With transition-state theory on optB88-vdW//r²SCAN+rVV10, we obtain for the reaction O-H* + HfCl4 → O-HfCl3* + HCl at a full inhibitor layer of (dimethylamino)trimethylsilane (bound by SiMe3(NMe2) + H* → SiC3H9* + C2H7N; 3.4 per nm²), less one molecule per cell, on OH-terminated amorphous TiO2 (4.1 OH nm⁻²) (A = 1.46 nm², P = 10 Pa) (remark: not checked against measurements; one patch of a glass that a learned potential made; with estimated vibrations) a log10 of the net rate per site in s⁻¹, ignoring competing reactions (150 °C) of 3.5, a log10 of the net rate per site in s⁻¹, ignoring competing reactions (250 °C) of 4.1 and a log10 of the net rate per site in s⁻¹, ignoring competing reactions (350 °C) of 4.0. With r2SCAN, we obtain for ZrO2 + 6.25 at.% Al (cation basis), orthorhombic Pbca, antipolar, with 1.56% of O sites empty to balance the dopant charge (σ = 0, single SQS configuration, Zr30Al2O63) (remark: not checked against measurements) an energy relative to the polar Pca21 phase of 13.0 meV per formula unit. With LAK, we obtain for Li2ZnSi (P63/mmc) (r2SCAN structure) a product ρλ of resistivity and mean free path (constant mean free path, along a) of 37.1 ×10⁻¹⁶ Ω m², a product ρλ of resistivity and mean free path (constant mean free path, along c) of 154 ×10⁻¹⁶ Ω m² and a product ρλ of resistivity and mean free path (constant mean free path, from the conductivity's mean over directions) of 49.7 ×10⁻¹⁶ Ω m². With r2SCAN, we obtain for Re on Si's site in beta-Si3N4 (P63/m) (net spin 1 μB at charge -4 and 2 μB at charge -5, in a metastable form at charge -5) (remark: one charge is never the lowest (negative U); an unsure charge correction; one charge would lose its carrier to a band; this method missed its lab check) a transition level above valence band (-4/-5) of 5.16 eV and a transition level below conduction band (-4/-5) of -0.18 eV. With harmonic transition-state theory on rev-vdW-DF2, we obtain for the reaction PF2O* → PF2* + O* on Pt(111) (remark: this method missed its lab check on barriers) a log10 of the forward rate constant in s⁻¹ (200 °C) of -8.8, a log10 of the forward rate constant in s⁻¹ (300 °C) of -5.0, a log10 of the forward rate constant in s⁻¹ (400 °C) of -2.4 and a log10 of the backward rate constant in s⁻¹ (300 °C, per site at unit coverages) of 1.9. With r²SCAN+rVV10, we obtain for an N atom (bonded to H and 2 C, and to Si of the surface) of intact adsorbed HNMe2 on clean CoSi2(111) surface with Si–Co–Si trilayer termination (adsorbate coverage of 0.91 per nm²) a bond length N-H of 1.02 Å, a shortest bond length N-C of 1.48 Å, a longest bond length N-C of 1.49 Å, a bond length N-Si (to the surface) of 1.98 Å and a height above the adsorbate-free surface's top heavy atom of 1.9 Å. With PBEsol, we obtain for Zn-Ti co-doped wurtzite AlN with 8.33% Zn and 8.33% Ti on the cation sites ((0001) film, equibiaxial strain +2%, one SQS realization (Al40Zn4Ti4N48), single polarization domain) (remark: not checked against measurements) an elastic constant C11 of 319 GPa, an elastic constant C12 of 117 GPa, an elastic constant C13 of 112 GPa, an elastic constant C33 of 247 GPa and an elastic constant C44 of 107 GPa. With B2GP-PLYP-D3(BJ)//ωB97X-D3(BJ), we obtain for the gas-phase dissociative ionization e⁻ + MoCpMe → MoMe⁺ + Cp + 2 e⁻ (remark: not checked against measurements) a thermochemical threshold energy at 0 K of 10.79 eV. With r²SCAN molecular dynamics, we obtain for the recoil ejection of Cl from the surface of clean W(110) surface after addition of 1.2 Cl/nm² (individual trajectory of chlorine recoiling perpendicularly outward from the very top of the slab, initial kinetic energy 4.43 eV, 3 Cl–W bonds to the surface, 0 K, 0.85 nm² cell) a kinetic energy of the Cl along the normal (at 10.55 fs) of 3.79 eV, a kinetic energy of the Cl along the normal (at 23.26 fs) of 2.71 eV, a kinetic energy of the Cl along the normal (at 38.57 fs) of 1.79 eV, a kinetic energy of the Cl along the normal (at 54.12 fs) of 1.22 eV, a kinetic energy of the Cl along the normal (at 77.09 fs) of 0.79 eV and a kinetic energy of the Cl along the normal (at 103.72 fs) of 0.61 eV. With PBEsol on HSE06 geometries, we obtain for substitutional Cu on the Ga site (Cu_{Ga}) in beta-gallium oxide (charge +1, spin 3/2, on the Ga site with 6 O at a mean 2.00 Å, about Cs symmetry, nucleus: Cu with 6 O at 1.94 to 2.03 Å, part of the defect and with the most spin) (remark: transition-metal guests' couplings missed their lab check; not a gapped ground state in this method; the orbital term is left out, and may be large) an axial ⁶³Cu hyperfine coupling b (A∥ = a + 2b) of -7.57 MHz. Calculations on titanium aluminum carbide 312 MAX phase ((10-11) single crystal, in-plane transport perpendicular to [-12-10], fully diffuse surface scattering (p = 0)) with r²SCAN + a Boltzmann size-effect model (remark: not checked against measurements; its bulk resistivity comes from a calculation that missed its lab check) yield a thin-film resistivity at 295 K (5 nm thick) of 144 μΩ cm, a thin-film resistivity at 295 K (10 nm thick) of 106 μΩ cm and a thin-film resistivity at 295 K (20 nm thick) of 84.8 μΩ cm. With B2GP-PLYP-D3(BJ)//ωB97X-D3(BJ), we obtain for dissociative electron attachment to gas-phase SiFBr2I yielding SiBr2I⁻ + F (remark: not checked against measurements) a thermochemical threshold energy at 0 K of 3.13 eV. Calculations on a Ge3≡Ge• dangling bond near the GeO2/Ge(001) interface (1.5 Å into the Ge from interface 2, total charge +1, reaction: Ge-H + H on an anion → bare Ge + H2) with r²SCAN + harmonic transition-state theory (remark: one path at one site in one model; a higher saddle may be missing; the reactants have a lower arrangement; a lower spin state wasn't relaxed; only H's modes are counted; no tunnelling; not checked against measurements) yield a kinetic isotope effect on the forward rate, hydrogen over deuterium (at 125 °C) of 2.9 and a kinetic isotope effect on the forward rate, hydrogen over deuterium (at 400 °C) of 1.9. Calculations on an In atom (bonded to 6 O; 2.78 Å from the defect) at an O vacancy holding one H (charge +1; as H on metal; the missing O was bonded to 3 In and 1 Ga; nearest metals Ga at 1.8 Å, In at 2.3 Å, In at 2.4 Å, In at 2.8 Å and In at 3.7 Å) in indium gallium oxide (amorphous, 3 In per 1 Ga) with LAK on r²SCAN geometries (remark: such values missed their lab check, which had only other elements; a learned potential made the glass) yield a quadrupole coupling C_Q of ¹¹⁵In of -347 MHz. With HSE06, we obtain for interstitial O next to interstitial O in alpha-quartz SiO2 (P3221) (charge -1, spin 1/2, about C1 symmetry, nucleus: Si with 4 O at 1.61 to 1.62 Å, 2.92 Å from the atom with the most spin) a net spin on the atom (in its Voronoi cell) of 0.000 electrons. Calculations on amorphous indium zinc oxide (In:Zn = 1:1) with self-trapped holes forming a peroxide defect of charge +2 (Fermi level at the conduction band minimum, against the perfect film) with r2SCAN (remark: a learned potential made the glass; not checked against measurements, and a related check on crystals missed) yield a standard deviation over sites at the top of the valence band of the formation energy (charge +2) of 0.43 eV.